r2SCAN run on Bi2MgO4 in C2/m, No. 12, (20-1) surface plane, Bi-terminated, with O beneath, from the bulk band edges finished: conduction band minimum below the vacuum level = 2.79 eV